Simulation summary

With r2SCAN+U+rVV10, we obtain for a (011) slab of WFeLaCaO$_6$ (No. 1) (remark: may be polar) a surface energy per unit area of 1.30 J m⁻².

With r2SCAN+rVV10, we obtain for a (001) slab of SbTe$_2$ (No. 12) a surface energy per unit area of 0.21 J m⁻².